Computed values

a-InGaZnO$_4$ model prepared by cooling at 3 K/ps, O atom (bonded to 1 In, 1 Ga and 2 Zn; 2.67 Å from the defect) at interstitial H (charge -1; as H on metal; nearest metals In at 1.8 Å, Zn at 1.9 Å, Zn at 2.1 Å, Zn at 2.3 Å and In at 3.2 Å); r²SCAN (remark: not checked against measurements; a learned potential made the glass; usually not the lowest form at this charge; includes a lasting rearrangement of the glass; without the cell's charged background, about 0.2 eV higher per unit of positive charge; with the core hole its sign may differ); initial-state O 1s binding energy relative to the average for oxygen in the defect-free film -0.05 eV; initial-state ΔBE(O 1s) vs. the same atom without the defect -0.02 eV